Simulation summary

Task: estimate the RPBE//rev-vdW-DF2 result for Si2Cl6(ads) on CoSi2(110) with Co/Si termination (remark: the same calculation in rev-vdW-DF2 missed its lab check).
Answer: adsorbate binding energy (negative = attractive) 0.61 eV and formation energy referenced to gas-phase HCl, SiH4 and H2 -3.41 eV

Q: What does ωB97M-V/SMD//B3LYP-D4 give for the SiH2(OH)-Si(GeH3)3/HF2⁻ etch reaction (SiGe cluster model, Si-Si bond breaking, aqueous) (with 3 extra explicit water molecules and 1 M etchant, via an associative route) (remark: this method missed its lab check)?
A: The gas-phase electronic contribution to the activation free energy at 25 °C is -95.5 kJ/mol, the ΔΔG‡_solv (continuum model, 25 °C) is 79.9 kJ/mol, the contribution of the zero-point energy change to the free energy of activation at 25 °C is 12.9 kJ/mol, the thermal correction to ΔH‡ at 25 °C (ZPE not included) is -2.1 kJ/mol and the entropy correction (-TΔS) to the Gibbs activation energy at 25 °C is 61.3 kJ/mol.

Task: estimate the LAK with a full core hole on r²SCAN geometries result for an O atom (neighbours Zn at 2.06 Å (which has 5 O), In at 2.10 Å (5 O), In at 2.14 Å (6 O), In at 2.30 Å (7 O)) in a-InGaZnO4 model prepared by cooling at 270 K/ps (quenched, defect-free, sample ID 4, 1 eV broadening applied, energy calibrant: measured ZnO peak) (remark: such values missed their lab check; a learned potential made the glass).
Answer: O K-edge absorption threshold (taken at a cross-section of 0.25 Mb) 531.54 eV, centre of gravity of the oxygen K-edge X-ray absorption spectrum over 528–548 eV 538.43 eV, position of the 1st of 3 absorption peaks at the O K edge 533.3 eV, O K-edge absorption peak energy (2nd of 3 peaks) 535.8 eV and O K-edge XANES peak position (peak 3 of 3) 539.7 eV

Task: estimate the r²SCAN result for Mg on Si's site next to interstitial H in β-Si3N4 in P63/m (charge 0, Cs symmetry, atom: the defect's H, with 1 N and 1 Mg as neighbours).
Answer: angle at the hydrogen atom between its bonds to N and Mg 73 °

Q: What does ωB97M-V//ωB97X-D3(BJ) give for the gas-phase dissociative electron attachment e⁻ + MoF2Cl4 → MoFCl4⁻ + F (remark: not checked against measurements; far from the other functionals)?
A: The thermochemical threshold at 0 K is -1.60 eV.

Q: What does LAK ΔSCF on r²SCAN geometries give for an O atom (neighbours Ga at 1.81 Å (which has 4 O), Zn at 2.00 Å (5 O), In at 2.15 Å (6 O), In at 2.51 Å (6 O)) in amorphous indium gallium zinc oxide with an atomic ratio of In:Ga:Zn = 2:2:1 (pristine structure from quench run 8) (remark: not checked against measurements; a learned potential made the glass)?
A: The oxygen 1s core-level binding energy minus its mean value in the film without defects is -0.14 eV.

Task: estimate the rev-vdW-DF2 on r²SCAN+rVV10 geometries result for one Kr atom in amorphous silicon nitride with 20 at.% incorporated H (SiN:H, simulated as Si44N62H26) (min.-energy site, 1 cell, d(center–nearest atom) = 2.15 Å in pristine glass, min. contact d(Kr···H) = 2.34 Å) (remark: not checked against measurements; the glass is a bond-switching model).
Answer: insertion energy (from the gas phase, negative when bound) 0.83 eV

Task: estimate the HSE result for an O vacancy near the interface of monoclinic HfO2(001) on amorphous SiO2 (0.2 Å into the monoclinic HfO2 from interface 1, at a site bonded to 2 Hf + 1 Si) (remark: one site in one model; this method missed its lab check).
Answer: height of the 0/-1 charge-state transition level above the valence band maximum of monoclinic HfO2 5.32 eV, thermodynamic transition level (0/-1) below the monoclinic HfO2 CBM 0.36 eV, 0/-1 trap level above the valence band edge of amorphous SiO2 5.86 eV, depth of the (0/-1) defect level below the conduction band edge of amorphous SiO2 1.61 eV, height of the -1/-2 charge-state transition level above the valence band maximum of monoclinic HfO2 5.57 eV and thermodynamic transition level (-1/-2) below the monoclinic HfO2 CBM 0.11 eV